Simulation summary

TaOsSb (space group F-43m) / DFT (LDA) / mean electron effective mass: 0.30 electron masses
MgLa2SiO6 (space group I4/m) / PBEsol+D3(BJ) / mean electron effective mass: 0.57 electron masses